Computed values

formula	space group	system	method	result
intermetallic TaAu<sub>5</sub>	C2/m	(001) biaxial strain, ε = -1.5%	DFT (LDA)	density of electronic states g(E) within roughly 0.2 eV on either side of the Fermi level 0.457 states/eV per atom; mean in-plane stress σ<sub>∥</sub> (positive = tensile) -3.376 GPa
cadmium mercury selenide Cd<sub>2</sub>HgSe<sub>3</sub>	Cc	(001) biaxial strain, ε = -1.5%	DFT (r2SCAN)	minimum optical phonon frequency ω<sub>min</sub> at the Γ point (imaginary modes negative) 22.61 cm⁻¹
La<sub>2</sub>NbAsO<sub>8</sub>	I-4m2	(100) biaxial strain, ε = +1%	DFT (r2SCAN)	strain energy 2.609 meV/atom; mean in-plane stress σ<sub>∥</sub> (positive = tensile) 2.594 GPa
lanthanum copper nickel germanide LaCuNiGe<sub>2</sub>	I-4m2	at the lattice parameters of LaCuAuGe<sub>2</sub>	DFT (r2SCAN)	electron-phonon resistivity at 300 K 26.4 μΩ-cm
ordered BaCa<sub>2</sub>PSb<sub>0.5</sub>As<sub>0.5</sub>	I4mm	-	r²SCAN-L	volume per atom 36.9 Å³ per atom
W3MoO8	Pmm2	-	DFT (LDA)	E<sub>f</sub> -2.31 eV per atom
ordered Zn<sub>0.5</sub>Hg<sub>0.5</sub>Sn<sub>0.5</sub>Ge<sub>0.5</sub>P<sub>2</sub>	I-4	-	DFT (r2SCAN)	average electron effective mass 0.07 mₑ
yttrium scandium gallium nitride YSc<sub>2</sub>GaN<sub>4</sub>	Cmmm	(001) biaxial strain, ε = -0.8%	DFT-PBEsol	volume per atom 11.4 Å³ per atom